Formula; Space group; Functional; Electron effective mass [m_0]
trigonal HfCdBr6; P-31c; r2SCAN+rVV10; 2.40